Computed values

[r2SCAN+D3(BJ)] HfTiSnS6 (R3), nanosheet, 1 ML (remark: doubtful): ionization potential (IP) = 6.7 eV
[PBEsol] V3PdN (R-3m), O substituting for N, 1 in 7: energy of substitution = -0.9 eV